DFT results

Q: What does MACE-MPA-0 (machine-learned potential) give for copper silver oxide (CuAgO) (Cmme) (remark: doubtful: the cell and its end members may not have kept one structure)?
A: The energy of mixing from Cu2O and Ag2O in the Pn-3m structure is -18.98 meV/atom.